ordered CuIn0.5Ga0.5Se2 [I-4, no. 82], +2% uniaxial strain along [110]; GGA-PBEsol; volume 22.9 Å³ per atom
Hf2SnNbO8 [Cmm2, no. 35]; LAK (remark: doubtful: it includes the strain energy of another functional's geometry); formation energy -3.14 eV per atom
TiMg [P4/nmm, no. 129]; optB88-vdW; volume 19.3 Å³ per atom
MgTiZn2 [Fm-3m, no. 225]; r²SCAN; volume 15.9 Å³ per atom